Computed values

crystal	symmetry	case	theory	remark	surface formation energy [J/m²]
double perovskite ScSr2SbO6	P21/c	(1 1 1) surface plane	DFT (r2SCAN)	-	1.4
TiSnO4	I41md	(100) surface	r2SCAN+U+rVV10	-	1.1
Ni7Hf2	C2/m	(0 2 1) surface plane, non-spin-polarized	DFT (r2SCAN)	-	2.5
orthorhombic iridium monosilicide	-	(0 0 1) surface plane	DFT (LDA)	-	2.5
Ru4Co13Nd2	R3m	(11-23) surface plane	DFT (r2SCAN)	-	2.0
Ga2GeI8	C2/m	(1 1 1) surface plane	r2SCAN+rVV10	-	0.2
Cd8HgMg15Te8Se16	P1	(1 3 -1) surface plane	DFT (r2SCAN)	-	0.4
lithium boron nitride	P21/c	(0 0 1) surface plane	DFT (r2SCAN)	-	0.7
alpha-PbO2-type germanium dioxide	-	(0 2 1) surface plane	DFT (r2SCAN)	-	1.3
NdTlTe2	R-3m	(10-17) surface plane	r2SCAN+rVV10	-	0.4
BiSn3Pr2	Amm2	(1 0 2) surface plane	DFT (r2SCAN)	-	0.7
Sn3Pb3Mn10	P-62m	(0001) surface plane	DFT (r2SCAN)	-	0.7
O1-nickel dioxide	P-3m1	(0001) surface plane, non-spin-polarized	r2SCAN+U+rVV10	-	0.2
NiLa16Si11	P-4	(2 0 1) surface plane, non-spin-polarized	DFT (r2SCAN)	perhaps lowered by a distortion	0.9
La3Pd4Zn4	Immm	(001) surface	DFT (r2SCAN)	-	1.1
In2Hg3Se5S	R3	(01-15) surface plane	r2SCAN+rVV10	-	0.5